Simulation summary

r2SCAN+rVV10 run on KSnO2 [P-1] finished: density = 4.64 g/cm³, energy above competing phases = 28 meV/atom, cohesive energy = 4.29 eV/atom
r2SCAN meta-GGA run on YMgGa3 [Cmcm] finished: density = 5.20 g/cm³, energy above competing phases = 6 meV/atom, cohesive energy = 3.40 eV/atom, states at Fermi level = 0.37 per eV per atom
DFT (PBEsol) run on TaNbC2 [R-3m] finished: density = 11.26 g/cm³, energy above competing phases = 15 meV/atom, states at Fermi level = 0.34 per eV per atom
r2SCAN+U run on Fe21O23 [P1] finished: density = 5.56 g/cm³, energy above competing phases = 42 meV/atom
r2SCAN meta-GGA run on CaLaMnNbO6 [Pc] finished: density = 5.51 g/cm³, energy above competing phases = -7 meV/atom, cohesive energy = 6.38 eV/atom
r2SCAN meta-GGA run on hollandite-type KRu4O8 finished: density = 6.17 g/cm³, energy above competing phases = -5 meV/atom, cohesive energy = 5.01 eV/atom, states at Fermi level = 0.30 per eV per atom
r2SCAN+rVV10 run on delafossite silver indium oxide finished: density = 7.26 g/cm³, energy above competing phases = -22 meV/atom, cohesive energy = 4.15 eV/atom
r2SCAN+rVV10 run on Ca3Al2As4 [C2/c] finished: density = 3.66 g/cm³, energy above competing phases = -23 meV/atom, cohesive energy = 4.08 eV/atom [experiment: density 3.71 g/cm³ (X-ray density, X-ray diffraction)]
r2SCAN meta-GGA run on B2 ScCd [Pm-3m] finished: density = 5.98 g/cm³, energy above competing phases = -66 meV/atom, cohesive energy = 2.87 eV/atom, states at Fermi level = 0.81 per eV per atom
r2SCAN+D4 run on ScAsS3 [P2_1/m] finished: density = 3.33 g/cm³, energy above competing phases = 51 meV/atom
DFT (PBEsol) run on bismuth ruthenium oxide [Fd-3m] finished: density = 9.03 g/cm³, energy above competing phases = -6 meV/atom, states at Fermi level = 0.16 per eV per atom
r2SCAN meta-GGA run on B2 ScMg [Pm-3m] finished: density = 2.47 g/cm³, energy above competing phases = -3 meV/atom, cohesive energy = 2.91 eV/atom, states at Fermi level = 1.01 per eV per atom
r2SCAN+rVV10 run on Cu2ZnSiTeSe3 [Cm] finished: density = 5.49 g/cm³, energy above competing phases = 28 meV/atom, cohesive energy = 3.56 eV/atom
r2SCAN+U run on W4MoO12 [P1] finished: density = 7.99 g/cm³, energy above competing phases = 127 meV/atom
r2SCAN meta-GGA run on Sr3Pt4As4 [Pmmm] finished: density = 9.39 g/cm³, energy above competing phases = 40 meV/atom, cohesive energy = 4.60 eV/atom, states at Fermi level = 0.41 per eV per atom
r2SCAN meta-GGA run on AgZnInSe3 [Cm] finished: density = 5.55 g/cm³, energy above competing phases = 19 meV/atom, cohesive energy = 3.01 eV/atom
r2SCAN meta-GGA run on Ti3Pd4 [I4/mmm] finished: density = 8.70 g/cm³, energy above competing phases = 22 meV/atom, cohesive energy = 4.93 eV/atom, states at Fermi level = 0.86 per eV per atom
r2SCAN meta-GGA run on B1 thorium monoselenide finished: density = 9.84 g/cm³, energy above competing phases = 8 meV/atom, cohesive energy = 5.95 eV/atom, states at Fermi level = 0.72 per eV per atom [experiment: density 10.2 g/cm³ (NaCl type, X-ray density, X-ray diffraction)]
r2SCAN meta-GGA run on BaGe6N8 [Imm2] finished: density = 5.48 g/cm³, energy above competing phases = -31 meV/atom, cohesive energy = 4.60 eV/atom
r2SCAN meta-GGA run on InGa3Se4 [P63mc] finished: density = 4.93 g/cm³, energy above competing phases = 20 meV/atom, cohesive energy = 3.30 eV/atom
r2SCAN meta-GGA run on HoAlO3 [Pnma] finished: density = 7.91 g/cm³, energy above competing phases = -4 meV/atom
r2SCAN meta-GGA run on SrIrSi3 [I4mm] finished: density = 6.63 g/cm³, energy above competing phases = -32 meV/atom, cohesive energy = 5.23 eV/atom, states at Fermi level = 0.35 per eV per atom
r2SCAN meta-GGA run on pyrochlore calcium pyroantimonate finished: density = 5.23 g/cm³, energy above competing phases = 27 meV/atom, cohesive energy = 4.98 eV/atom
r2SCAN meta-GGA run on wurtz-stannite Li2CdSnS4 finished: density = 3.40 g/cm³, energy above competing phases = -10 meV/atom, cohesive energy = 3.41 eV/atom
r2SCAN+rVV10 run on Zn3Al2S6 [R3] finished: density = 3.28 g/cm³, energy above competing phases = 38 meV/atom, cohesive energy = 3.91 eV/atom
r2SCAN+rVV10 run on Sr2ZnAsN [P21/m] finished: density = 4.91 g/cm³, energy above competing phases = -59 meV/atom, cohesive energy = 3.71 eV/atom
r2SCAN meta-GGA run on rocksaline MgMoN2 finished: density = 6.39 g/cm³, energy above competing phases = -222 meV/atom, cohesive energy = 5.30 eV/atom
r2SCAN+rVV10 run on Sr2Ho3Se6 [C2/m] finished: density = 6.15 g/cm³, energy above competing phases = 18 meV/atom, states at Fermi level = 0.25 per eV per atom
r2SCAN meta-GGA run on ThNi2B2 [I4/mmm] finished: density = 9.59 g/cm³, energy above competing phases = 128 meV/atom, cohesive energy = 5.95 eV/atom, states at Fermi level = 0.70 per eV per atom
r2SCAN meta-GGA run on Tb5Zn2Sb [I4/mcm] finished: density = 8.31 g/cm³, energy above competing phases = -1 meV/atom, states at Fermi level = 0.61 per eV per atom
r2SCAN meta-GGA run on ScMg2Al [Pmmm] finished: density = 2.45 g/cm³, energy above competing phases = 37 meV/atom, cohesive energy = 2.96 eV/atom, states at Fermi level = 0.43 per eV per atom
r2SCAN meta-GGA run on SrLaNiRuO6 [Pc] finished: density = 6.62 g/cm³, energy above competing phases = -26 meV/atom, cohesive energy = 5.69 eV/atom